DFT results

| crystal | case | theory | largest F–Ge–N bond angle [°] |
|---|---|---|---|
| gaseous GeF4(NCMe) | name: (acetonitrile)tetrafluorogermanium | ωB97X-D3(BJ) | 180 |
| gaseous GeF3(NH2)⁻ | doublet, anion of: aminotrifluorogermane | ωB97X-D3(BJ) | 108 |